triclinic Al2TeS5 (P1, no. 1)
functional: an optimally tuned hybrid (PBE-based, with a spin-orbit correction)
theoretical Eg,dir − Eg,fund (OT hybrid functional): 0.19 eV

C15 Bi2Cs, (331) surface
functional: r²SCAN+rVV10
surface energy: 0.30 J/m²

YNi2Ge3 (I4/mmm), (114) surface, no spin
functional: r2SCAN
surface energy: 1.32 J/m²

NbRhP (Pnma), (012) surface
functional: r2SCAN
surface energy: 2.01 J/m²